First-principles data

| crystal | symmetry | system | functional | remark | result |
|---|---|---|---|---|---|
| monoclinic HfO2 | P21/c | N on O's site next to S on O's site, charge 0, spin 1/2, on the O site with 4 Hf at a mean 2.20 Å and the O site with 3 Hf at a mean 2.08 Å, about C1 symmetry, nucleus: O with 4 Hf at 2.14 to 2.30 Å, 5.36 Å from the atom with the most spin | r2SCAN on HSE06 geometries | this charge is never the stable one; in a test radical the isotropic part was over 25% off the all-electron value | isotropic ¹⁷O hyperfine coupling a -7.50 MHz; axial ¹⁷O hyperfine coupling b (A∥ = a + 2b) -2.31 MHz |
| m-zirconia | - | complex formed by lanthanum replacing zirconium and silicon replacing zirconium (La(Zr)–Si(Zr)), charge 0, spin 1/2, about C1 symmetry, nucleus: O with 1 Si at 1.69 Å, 1 Zr at 2.20 Å and 1 La at 2.55 Å, 2.13 Å from the atom with the most spin | HSE06 | a lower, rearranged state exists | isotropic ¹⁷O hyperfine coupling a -79.6 MHz; axial ¹⁷O hyperfine coupling b (A∥ = a + 2b) -42.1 MHz; quadrupole coupling eQVzz/h of ¹⁷O 5.12 MHz; field-gradient asymmetry η 0.12; net spin on the atom (in its Voronoi cell) 0.248 electrons; net s spin on the atom (in its PAW sphere) 0.011 electrons |
| anatase titanium dioxide | I41/amd, tetragonal | complex formed by fluorine replacing oxygen and magnesium replacing titanium (F(O)–Mg(Ti)), charge 0, spin 1/2, about C2v symmetry, nucleus: O with 3 Ti at 1.92 to 2.00 Å, 2.7 Å from the atom with the most spin, mean of 4 alike | PBEsol on HSE06 geometries | this charge is never the stable one | isotropic ¹⁷O hyperfine coupling a -7.45 MHz; axial ¹⁷O hyperfine coupling b (A∥ = a + 2b) -9.94 MHz; quadrupole coupling eQVzz/h of ¹⁷O -1.08 MHz; net spin on the atom (in its Voronoi cell) 0.063 electrons |
| α-alumina | - | gold replacing aluminum (Au(Al)), charge +1, spin 1/2, about C1 symmetry, nucleus: O with 3 Al at 1.84 to 2.00 Å and 1 Au at 2.16 Å, 2.16 Å from the atom with the most spin | DD-PBE0 on HSE06 geometries | - | isotropic ¹⁷O hyperfine coupling a -79.7 MHz; axial ¹⁷O hyperfine coupling b (A∥ = a + 2b) -40.5 MHz; net spin on the atom (in its Voronoi cell) 0.226 electrons |
| β-Ga2O3 | C2/m | Si on Ga's site next to Ti on Ga's site, charge +1, spin 1/2, on the Ga site with 4 O at a mean 1.84 Å and the Ga site with 6 O at a mean 2.00 Å, about Cs symmetry, nucleus: O with 1 Si at 1.65 Å and 1 Ti at 2.08 Å, 2.08 Å from the atom with the most spin | DD-PBE0 on HSE06 geometries | - | isotropic ¹⁷O hyperfine coupling a 2.24 MHz; axial ¹⁷O hyperfine coupling b (A∥ = a + 2b) -0.34 MHz; quadrupole coupling eQVzz/h of ¹⁷O -3.67 MHz; net spin on the atom (in its Voronoi cell) -0.001 electrons |
| ordered Hf0.5Zr0.5O2 | Pc, monoclinic | complex formed by titanium replacing hafnium and a hydrogen interstitial defect (Ti(Hf)–H(i)), polar orthorhombic phase, Hf and Zr in alternate (001) planes, charge -3, spin 1, about C1 symmetry, nucleus: O with 1 Hf at 2.00 Å, 1 Zr at 2.08 Å and 1 Ti at 2.22 Å, 2.22 Å from the atom with the most spin | r2SCAN on HSE06 geometries | in a test radical the isotropic part was over 25% off the all-electron value | isotropic ¹⁷O hyperfine coupling a -0.69 MHz; axial ¹⁷O hyperfine coupling b (A∥ = a + 2b) -0.70 MHz |
| hafnon (hafnium silicate) | - | cobalt replacing hafnium (Co(Hf)), charge -2, spin 3/2, about Cs symmetry, nucleus: O with 1 Si at 1.61 Å, 1 Hf at 2.16 Å and 1 Co at 2.19 Å, 2.19 Å from the atom with the most spin | PBEsol on HSE06 geometries | - | isotropic ¹⁷O hyperfine coupling a -13.4 MHz; axial ¹⁷O hyperfine coupling b (A∥ = a + 2b) -2.00 MHz; net spin on the atom (in its Voronoi cell) 0.030 electrons |
| α-quartz silica | - | complex formed by tin replacing silicon and a copper interstitial defect (Sn(Si)–Cu(i)), charge 0, spin 1/2, about C1 symmetry, nucleus: O with 1 Si at 1.61 Å, 1 Cu at 2.05 Å and 1 Sn at 2.11 Å, 2.11 Å from the atom with the most spin | r2SCAN on HSE06 geometries | this charge is never the stable one; in a test radical the isotropic part was over 25% off the all-electron value | isotropic ¹⁷O hyperfine coupling a -133 MHz; axial ¹⁷O hyperfine coupling b (A∥ = a + 2b) -25.2 MHz |
| alpha-quartz germanium dioxide | - | complex formed by fluorine replacing oxygen and an oxygen vacancy defect (F(O)–v(O)), charge 0, spin 1/2, about C1 symmetry, nucleus: O with 2 Ge at 1.76 to 1.77 Å, 4.38 Å from the atom with the most spin | HSE06 | this charge is never the stable one | isotropic ¹⁷O hyperfine coupling a -70.2 MHz; axial ¹⁷O hyperfine coupling b (A∥ = a + 2b) -4.48 MHz; quadrupole coupling eQVzz/h of ¹⁷O -7.05 MHz; field-gradient asymmetry η 0.78; net spin on the atom (in its Voronoi cell) 0.047 electrons; net s spin on the atom (in its PAW sphere) 0.008 electrons |
| hexagonal La2O3 | P-3m1 | Zr on La's site next to interstitial O, charge 0, spin 1/2, about Cs symmetry, nucleus: O with 1 Zr at 2.02 Å, 1 O at 2.12 Å and 2 La at 2.47 Å, part of the defect, 2.12 Å from the atom with the most spin | HSE06 | this charge is never the stable one | isotropic ¹⁷O hyperfine coupling a -80.1 MHz; axial ¹⁷O hyperfine coupling b (A∥ = a + 2b) -72.4 MHz; quadrupole coupling eQVzz/h of ¹⁷O -7.76 MHz; field-gradient asymmetry η 0.07; net spin on the atom (in its Voronoi cell) 0.458 electrons; net s spin on the atom (in its PAW sphere) 0.013 electrons |
| magnesium oxide (MgO) | - | complex formed by nitrogen replacing oxygen and sodium replacing magnesium (N(O)–Na(Mg)), charge 0, spin 1, about C2v symmetry, nucleus: O with 6 Mg at 2.09 to 2.13 Å, 2.92 Å from the atom with the most spin, mean of 4 alike | DD-PBE0 on HSE06 geometries | - | isotropic ¹⁷O hyperfine coupling a -2.94 MHz; axial ¹⁷O hyperfine coupling b (A∥ = a + 2b) -2.97 MHz; quadrupole coupling eQVzz/h of ¹⁷O 0.52 MHz; net spin on the atom (in its Voronoi cell) 0.029 electrons |
| zirconium silicate (ZrSiO4) | I41/amd, tetragonal | complex formed by lanthanum replacing zirconium and an oxygen vacancy defect (La(Zr)–v(O)), charge 0, spin 1/2, about Cs symmetry, nucleus: O with 1 Si at 1.61 Å, 1 Zr at 2.18 Å and 1 La at 2.31 Å, 5.7 Å from the atom with the most spin | r2SCAN on HSE06 geometries | this charge is never the stable one; in a test radical the isotropic part was over 25% off the all-electron value | isotropic ¹⁷O hyperfine coupling a -6.66 MHz; axial ¹⁷O hyperfine coupling b (A∥ = a + 2b) -0.81 MHz |